crystal, system, method, remark, change in adsorption energy from the clean surface (positive if weaker) [eV]
RuCl2(CO)3 on Cl/Ru(0001) at an Cl precoverage of 3.9 atoms/nm², periodic surface cell of 1.02 square nanometres, r²SCAN+rVV10//rev-vdW-DF2, "the same calculation in rev-vdW-DF2 missed its lab check on clean surfaces; the layer rearranges into a higher form than its reference, and a lower one may exist; an adsorbed state may be short-lived; it may split as it lands", 0.89